DFT results

With r²SCAN on HSE06 geometries, we obtain for Pt_Si in 4H-carborundum (4H polytype, charge -1, spin 3/2, on the hexagonal site of Si, about C3v symmetry, nucleus: C with 3 Si at 1.84 Å and 1 Pt at 2.07 Å, 2.07 Å from the atom with the most spin, mean of 3 alike) (remark: in a test radical the isotropic part was over 25% off the all-electron value) a ¹³C isotropic hyperfine parameter a_iso of 13.9 MHz and a ¹³C anisotropic hyperfine parameter b (A∥ = a + 2b) of 6.74 MHz.
With r²SCAN on HSE06 geometries, we obtain for Ir_C in C (carbon) in Fd-3m (charge 0, spin 1/2, about C3v symmetry, nucleus: C with 3 C at 1.49 to 1.52 Å and 1 Ir at 1.84 Å, 1.84 Å from the atom with the most spin, mean of 3 alike) (remark: in a test radical the isotropic part was over 25% off the all-electron value) a ¹³C isotropic hyperfine parameter a_iso of 0.64 MHz and a ¹³C anisotropic hyperfine parameter b (A∥ = a + 2b) of 3.32 MHz.